Computed values

- free-standing HfO$_2$ slab (parent phase: tetragonal P42/nmc, orientation: (110), cation layers: 6), indexed on a 3.6 × 3.6 × 5.2 Å cell, with 2 H2O taken up on each face per 26 Å² cell: one-shot HSE06 on r²SCAN+rVV10 orbitals and geometries (remark: the same calculation in r2SCAN+rVV10 missed its lab check; it may have no barrier to the lower form; only metastable) specific surface energy (mean of both faces, relative to the crystal and free H2O at 0 K) -0.14 J m-2
- gaseous InMe(NHMe), name: methyl(methylamido)indium: r²SCAN-D4//ωB97X-D3(BJ) (remark: not checked against measurements) vertical ionization potential 7.30 eV, adiabatic ionisation energy 6.23 eV, vertical electron affinity (VEA) 0.97 eV, electron affinity (adiabatic) 1.46 eV, vertical electron detachment energy of the anion 1.64 eV
- AlN(0001) with 3/4 ML of F (1 ML = one per top-layer Al atom), Cl atom (in Cl3Si; bonded to Si; Cl-Si 1.98 Å; one of 2 alike) of reacted SiCl4 (split into Cl3Si (on F) and Cl (on Al)), coverage 1.00 per nm²: PBEsol ΔSCF on r²SCAN+rVV10 geometries (remark: its lab check passed, but had no case like this; the slab has an unscreened polarization field; the slab's own field lowers the top's lines by roughly 0.55 eV against the substrate's; other products may be lower) Cl 2p3/2 XPS peak position on a binding-energy scale zeroed at the adsorbate-free surface's vacuum level and calibrated with one measured line 206.81 eV
- InGaZnO$_4$ (amorphous, low density, 5.53 g/cm³), O atom (bonded to 2 In and 2 Zn; to 2 In and 1 Zn without the defect; 2.74 Å from the defect) at interstitial H (charge -1; as H on metal; nearest metals In at 1.8 Å, In at 2.1 Å, Zn at 2.9 Å, In at 3.4 Å and In at 3.5 Å): r²SCAN (remark: such values missed their lab check; a learned potential made the glass; usually not the lowest form at this charge) NQCC C_Q for ¹⁷O -3.72 MHz, asymmetry η$_Q$ of the quadrupole coupling tensor 0.40
- lone iridium adatom at a B step on Ir(111) whose edge has antimony in every second site: transition-state theory on RPBE with r²SCAN+rVV10's prefactor (remark: the same calculation in r2SCAN+rVV10 missed its lab check on barriers; the adatom is metastable, as it's lower once it enters or rearranges the surface; the added element's arrangement is assumed) terrace site-to-site jump frequency per path at 25 °C 8.3e+06 s⁻¹, terrace site-to-site jump frequency per path at 100 °C 1e+08 s⁻¹, terrace site-to-site jump frequency per path at 250 °C 1.8e+09 s⁻¹, terrace site-to-site jump frequency per path at 400 °C 8.7e+09 s⁻¹
- the aqueous equilibrium [Fe(H2O)6]³⁺ + NH2OH ⇌ [Fe(NH2OH)(H2O)5]³⁺ + H2O, ligand, in any protonation state: hydroxylamine: LC-ωPBE-D3(BJ)/SMD//B3LYP-D4 with no outer waters (remark: the same calculation in ωB97M-V/SMD missed its lab check; the method's mean absolute error on like measurements is 8.8 log units) log K for binding at 25 °C 8.9
- 3C-silicon carbide, Zr replacing Si, neutral: r²SCAN Zr displacement from the ideal lattice site 0.01 Å
- atomic H adsorbed on Pt(111): rev-vdW-DF2 (remark: this method missed its lab check) E$_f$ [reference species: H$_2$(g)] -0.46 eV
- hydrogen interstitial (H_i) in a-In-Ga-Zn-O with In:Ga:Zn = 10:1:1: r²SCAN (remark: a learned potential made the glass; not checked against measurements) standard deviation over sites of the lowest single-hop barrier for proton transfer to another O, charge +1 0.26 eV
- zinc-blende gallium arsenide, B replacing Ga paired with a missing Ga atom, charge -3, Cs symmetry, local vibrational mode: the 3rd highest of 3: r²SCAN vibrational frequency in the harmonic approximation 449 1/cm, harmonic wavenumber for a supercell of 64 lattice sites with single-k-point sampling 440 1/cm, harmonic local-mode frequency with boron-10 substituted for the defect's boron-11 atom 470 1/cm
- H/ML-MoS$_2$ at 11.5 H per nm², reaction 1/2 H2(g) → H(surface), 1.40 nm² cell: RPBE//r²SCAN+rVV10 (remark: not checked against measurements; a rebuilt layer, which a real surface needn't reach) cumulative average reaction energy up to this coverage, starting from zero 0.97 eV, mean energy of reaction for raising the coverage from 8.6 per nm² to this value 0.92 eV
- gas-phase ion-pair formation e⁻ + TiCl(OMe) → TiCl⁺ + OCH3⁻ + e⁻: ωB97M-V//ωB97X-D3(BJ) (remark: not checked against measurements; unsure, as CCSD(T) disagrees) 0 K thermochemical limit for the reaction 10.19 eV
- gaseous CHF3, name: trifluoromethane: binary-encounter-Bethe (BEB) theory on Hartree-Fock orbitals with an ωB97M-V threshold (remark: not checked against measurements; its ionization threshold is unsure) electron energy at the ionization cross section maximum 124 eV
- initially clean RuAl(110) after adsorption of 23.9 O atoms per nm², 1.00 nm² cell: rev-vdW-DF2//r²SCAN+rVV10 (remark: a rebuilt layer, which a real surface needn't reach; r2SCAN+rVV10 missed its lab check on level shifts; r2SCAN+rVV10's magnetism here may be an artefact) WF 4.68 eV, change in work function from the unmodified surface -0.25 eV
- antiparallel bilayer of MoSe2 midway between AbA BaB and AbA CbC stacking, sites lettered from the bottom, anions in capitals: r²SCAN+rVV10 (remark: not checked against measurements) energy relative to AbA BaB stacking 22.59 meV per unit cell, perpendicular distance between facing atomic planes of neighbouring layers 3.392 Å
- pair of neutral S and Se atoms in vacuum, lowest electronic state found, relative to the separate atoms: scalar-relativistic MP2 (remark: not checked against measurements) energy relative to the separated atoms at R = 0.9 Å 145.2 eV, energy relative to the separated atoms at R = 1 Å 95.88 eV, energy relative to the separated atoms at R = 1.1 Å 62.12 eV, energy relative to the separated atoms at R = 1.2 Å 38.72 eV, energy relative to the separated atoms at R = 1.3 Å 22.82 eV, energy relative to the separated atoms at R = 1.4 Å 12.27 eV
- monoclinic ZrO$_2$ (P21/c) with uncompensated O vacancies on 3.12% of O sites, stress-free, Zr32O62 cell: r²SCAN+rVV10 volumetric mass density 5.812 g cm⁻³, effective polar phonon frequency ω$_{eff}$ 354 1/cm
- clean (110) facet of Mo, methanethiol adsorbed, 1.12 nm² cell: r²SCAN+rVV10 minimum interatomic distance between S of the adsorbed molecule and Mo of the substrate surface 2.43 Å, sum of the Bader net atomic charges over the adsorbed molecule -0.20 e
- tungsten carbide (WC) (P-6m2), vacancy-mediated Li diffusion, on W's site, paired with a vacancy of W: r²SCAN (remark: not checked against measurements; activation energies built on it missed their lab check) E$_m$ in the (001) plane 2.86 eV, upper bound on the barrier to 3D long-range migration, E$_m$ 4.17 eV, highest transition-state energy among the impurity hops, referenced to the ground-state impurity–vacancy complex 0.74 eV
- amorphous ternary oxide containing indium and zinc in a mole ratio of 1 to 2, H atom (neighbours Zn at 1.69 Å (which has 3 O), In at 2.05 Å (5 O); nearest O at 2.74 and 2.84 Å) at an O vacancy holding one H (charge +1; as H on metal; the missing O was bonded to 3 In and 1 Zn; nearest metals Zn at 2.1 Å, In at 2.1 Å, In at 2.6 Å, In at 3.1 Å and In at 3.2 Å): r²SCAN (remark: such values missed their lab check, which had only other elements; a learned potential made the glass) C_Q(²H) 0.054 MHz, asymmetry η$_Q$ of the quadrupole coupling tensor 0.02
- bare (010) surface of NiSi (space group Pnma, b < a and b < c), F atom (bonded to C; one of 6 alike) of intact adsorbed hexafluorobutadiene, coverage 0.89 per nm²: r²SCAN on r²SCAN+rVV10 geometries (remark: the thin slab distorts; the surface is metastable, as it has a lower form; at best metastable, as a reacted form is lower) Bader charge on F in the ground state -0.67 e, Bader charge of F with the core hole (hole charge included) 0.03 e, Bader electrons gained by the adsorbate upon core-hole creation (overestimates the charge transfer) 0.42, peak-to-peak variation of the initial-state fluorine 1s shift among like atoms 0.69 eV
- gas-phase reaction Sn(tBu)(NMe2)3 + H2O → Sn(NMe2)3(OH) + isobutane: transition-state theory on ωB97M-V//PBE0-D3(BJ) (remark: not checked against measurements; the barrier from the reactants' complex may be much higher) log10(k′/s⁻¹), with k′ the pseudo-first-order rate constant at 100 Pa co-reactant and 200 °C -15.1, log10(k′/s⁻¹), with k′ the pseudo-first-order rate constant at 100 Pa co-reactant and 300 °C -12.1, log10(k′/s⁻¹), with k′ the pseudo-first-order rate constant at 100 Pa co-reactant and 400 °C -9.9
- BN (F-43m), Si on B's site, in its lowest form at each charge: HSE06 (remark: not checked against measurements) Fermi level above E$_V$ at which the stable charge state changes between +1 and -1, for a hydrostatic volume change of +1.5% 5.704 eV, (+1/-1) charge transition level above the VBM at -1% strain under uniaxial stress along [110], most favorable defect orientation 5.717 eV, (+1/-1) charge transition level above the VBM at +1% strain under uniaxial stress along [110], most favorable defect orientation 5.652 eV
- the reaction Ru(C6H6)(chd)(g) + 1/3 Si3H8(g) → RuSi(s) + 2 C6H6(g) + 7/3 H2(g), chd: 1,3-cyclohexadiene: ωB97M(2) with measured sublimation enthalpies and rev-vdW-DF2's formation energy of the solid (remark: the same calculation in ωB97M-V missed its lab check) reaction enthalpy ΔH at T = 298 K -1.97 eV
- polar o-phase of Hf$_{0.5}$Zr$_{0.5}$O$_2$ (Pca2₁), (111) film at -1% biaxial strain, one quasi-random Hf16Zr16O64 cell, uniform polarization reversal with the polar and spacer layers swapping roles: LDA (remark: not checked against measurements) ΔE$_{sw}$ (switching barrier) 55.0 meV per formula unit, P$_s$ = ΔP/2 along the c axis 58.5 μC/cm2
- reaction MoOF$_3$(g) + e⁻ → MoOF$_2$⁺(g) + F⁻(g) + e⁻: PBE0-D3(BJ)//ωB97X-D3(BJ) (remark: not checked against measurements) 0 K thermochemical limit for the reaction 10.91 eV
- fluorinated α-Al$_2$O$_3$(0001) with 15.3×10¹⁴ F/cm², ligand transfer F* + Ga(CH3)3 → CH3* + GaF(CH3)2, which hands CH3 to a top Al atom (originally bonded to 3 O and 3 F), 1.37 nm² cell: RPBE//r²SCAN+rVV10 (remark: r2SCAN+rVV10 missed its lab check on barriers) activation energy E$_a$, referenced to the adsorbed state 1.91 eV, E$_{TS}$ relative to the separated reactants 2.16 eV
- the gas-phase reaction Si(vinyl)F3 → SiHF3 + C2H2: r²SCAN-D4//PBE0-D3(BJ) (remark: not checked against measurements) one-step enthalpy of the transition state relative to the reactants at 298 K 364.8 kJ/mol
- wurtzite gallium nitride, Y replacing Ga, in its lowest form at each charge: r²SCAN (remark: not checked against measurements) P$_{min}$ (q = 0), lowest principal value of the elastic dipole tensor P$_{ij}$ (P > 0 for expansion) 11.2 eV, intermediate principal elastic dipole component, charge 0 (sign convention: positive = expansive) 15.3 eV, P$_1$ in the 0 charge state (elastic dipole principal values ordered P$_1$ ≥ P$_2$ ≥ P$_3$, positive for dilatation of the crystal) 15.3 eV
- gaseous AlH(NH2), name: amidohydridoaluminium: PBE0-D3(BJ)//ωB97X-D3(BJ) (remark: not checked against measurements) vertical ionization potential 7.83 eV, adiabatic ionisation energy 6.96 eV, vertical electron affinity (VEA) 0.55 eV, electron affinity (adiabatic) 0.87 eV, vertical electron detachment energy of the anion 1.12 eV
- gas-phase dissociative electron attachment e⁻ + MgCp(SMe) → Mg(SMe)⁻ + Cp: B2GP-PLYP-D3(BJ)//ωB97X-D3(BJ) (remark: not checked against measurements) 0 K thermochemical limit for the reaction 2.26 eV
- bimolecular oxidative-addition reaction between Co(CO)$_3$(g) and N$_2$H$_4$(g) producing Co(NH$_2$)$_2$(CO)$_3$(g): transition-state theory with Eckart tunneling on ωB97M-V//ωB97X-D3(BJ) (remark: this method missed its lab check on rates; may be far slower at low pressure) decadic logarithm of the fraction of reactive collisions in the infinite-pressure limit at 100 °C -17.5, decadic logarithm of the fraction of reactive collisions in the infinite-pressure limit at 200 °C -15.5, decadic logarithm of the fraction of reactive collisions in the infinite-pressure limit at 300 °C -13.9, decadic logarithm of the fraction of reactive collisions in the infinite-pressure limit at 400 °C -12.7